First-principles data

compound & space group & case & method & remark & result & measured \\
\hline
ScRh6Ga5 & C2/m & neutral Sc-on-Rh antisite (next to 7 Ga, 6 Rh and 1 Sc), 36-atom cell & r²SCAN+D3(BJ)-ATM & - & density of states within about 0.4 eV of the Fermi level 0.377 states/eV per atom & - \\
cubic perovskite strontium ferrate(IV) & Pm-3m & - & DFT-PBEsol & - & density of states within about 0.4 eV of the Fermi level 0.239 states/eV per atom; spin polarisation near the Fermi level -32.83 %; largest spin moment on one atom 2.724 μB & ordered moment = 2.7 μB (perovskite, for Fe, 77 K, helical spin structure) \\
Ni$_2$WTiSi$_2$ & P2$_1$/m & aluminum on the nickel site (site 2 of 2), 1 out of 8 & DFT-HSE06 & - & density of states within about 0.4 eV of the Fermi level 0.381 states/eV per atom & - \\
Cu$_8$Pt$_2$Rh & C2/m & - & DFT-PBEsol & - & density of states within about 0.4 eV of the Fermi level 0.579 states/eV per atom; shear modulus (Hill average) 60.99 GPa; Young's modulus (Hill average) 166.0 GPa; Poisson's ratio (Hill average) 0.360; longitudinal speed of sound in a polycrystal 4.773 km/s; transverse speed of sound in a polycrystal 2.229 km/s & - \\
Ag6TeO8 & R-3 & neutral Ag interstitial, 30-atom cell & mBEEF & - & density of states within about 0.4 eV of the Fermi level 0.326 states/eV per atom & - \\
SnGa$_3$Zn$_4$La$_2$ & P-4m2 & neutral zinc interstitial, 30-site supercell & DFT-r2SCAN & - & density of states within about 0.4 eV of the Fermi level 0.242 states/eV per atom & - \\
Ag$_2$CuSn$_3$ & R-3c & - & DFT-r2SCAN & - & density of states within about 0.4 eV of the Fermi level 0.354 states/eV per atom; energy of mixing from SnCu and SnAg in the P63/mmc structure 30.13 meV/atom & - \\
In$_8$FeLa$_2$ & P4/mmm & manganese on the iron site, 1 out of 4 & DFT-PBEsol & not the ground state & density of states within about 0.4 eV of the Fermi level 0.613 states/eV per atom; spin polarisation near the Fermi level -29.32 %; net spin moment of the cell 6.628 μB; largest spin moment on one atom 3.140 μB & - \\